DFT results

| Crystal | Symmetry | Method | Result |
|---|---|---|---|
| Ba2PdPt | P21/m | r²SCAN | CIELAB lightness 71; colour parameter a* -2; b* 1; chroma in the CIE L*a*b* colour space 3 |
| HfTa5Nb6 | No. 71 | r²SCAN | reflectivity for light of wavelength 450 nm 46 %; reflectivity for light of wavelength 550 nm 42 %; reflectivity for light of wavelength 633 nm 57 %; reflectivity for light of wavelength 650 nm 61 % |
| Ba2Zn2Ga2Cr7Sn2O22 | No. 164 | r²SCAN+U | shear modulus 74.3 GPa; Young's modulus (Y) 191 GPa; Poisson ratio (ν) 0.29; mass density 5.84 g/cm³; bulk modulus B 146 GPa; AU 0.44 |
| HgPSeS2 | No. 2 | r²SCAN+rVV10 | effective mass of holes at 18° to the a-axis 0.56 m_e; mh* at 22° from [1−1−1] 1.2 m_e; hole effective mass mh* at 14° from the b* axis 2.2 m_e |
| Nd2ONBr | No. 156 | r²SCAN | principal EFG component Vzz at the O site -0.65 ×10²¹ V/m²; asymmetry parameter η of the O EFG tensor 0.00; magnitude of CQ(O) 0.402 MHz; O NQR frequency ν_NQR (highest line) 0.121 MHz; principal EFG component Vzz at the N site -0.90 ×10²¹ V/m²; asymmetry parameter η of the N EFG tensor 0.00 |
| Fr2RbTlCl6 | Fm-3m | r²SCAN+rVV10 | chlorine 3p band centre (filled states only, valence band top at zero) -0.73 eV |
| K2SrHfH8 | No. 82 | r²SCAN shifted to the HSE06 gap | refractive index at 589 nm (E ⊥ c) 1.87; refractive index n in the crystallographic c direction at λ = 589 nm 1.88 |
| AgNi2S3 | No. 164 | r²SCAN | elastic modulus c11 143 GPa; elastic modulus c12 49.8 GPa; elastic modulus c13 51.2 GPa; elastic modulus c33 85.6 GPa; elastic modulus c44 15.3 GPa; elastic modulus c14 6.9 GPa |
| Na2Lu(CO3)2F | C2/c | r²SCAN | mean Bader atomic volume of sodium 9.0 Å³; mean Bader atomic volume of lutetium 11.4 Å³; mean Bader atomic volume of carbon 3.2 Å³; mean Bader atomic volume of oxygen 15.7 Å³; mean Bader atomic volume of fluorine 15.5 Å³ |
| Sc6C3Se2 | No. 12 | r²SCAN | shear modulus 69.8 GPa; Young's modulus (Y) 171 GPa; Poisson ratio (ν) 0.22; mass density 4.06 g/cm³; bulk modulus B 101 GPa; AU 0.12 |
| NiCuAuIn | No. 216 | r²SCAN | elastic modulus c11 154 GPa; elastic modulus c12 146 GPa; elastic modulus c44 78.3 GPa |
| Pd2Au2In3 | No. 65 | r²SCAN | unscreened Drude plasma energy 6.91 eV; minimum unscreened plasma energy over polarizations 6.20 eV; energy of the lowest-lying plasmon 11.00 eV; plasmonic quality factor −ε1/ε2 at 633 nm 1.0; solar absorptance αs (opaque) 26 %; luminous transmittance T_lum for a 10 nm thin film 35 % |
| Rb2Y2SnO6 | No. 12 | r²SCAN shifted to the HSE06 gap | direct-transition absorption onset at α = 1 × 10⁴ cm⁻¹ 5.00 eV; theoretical absorption onset energy minus bandgap 0.27 eV; direct-transition absorption onset at α = 10 × 10⁴ cm⁻¹ 5.54 eV; linear absorption coefficient (direct transitions, 589 nm) 0.00 per μm; theoretical maximum power conversion efficiency of a 0.5 μm thick solar cell from direct absorption 0.0 % |
| Na2TlAgCl6 | No. 146 | r²SCAN+rVV10 | theoretical band gap 1.15 eV |
| C5H3NO5 | C2/c | r²SCAN+rVV10 | electron effective mass m* 12.00 m_e |
| Ag5In2Ga2 | No. 12 | r²SCAN | elastic modulus c11 93.2 GPa; elastic modulus c12 63.6 GPa; elastic modulus c13 61.8 GPa; elastic modulus c22 116 GPa; elastic modulus c23 64.0 GPa; elastic modulus c33 110 GPa |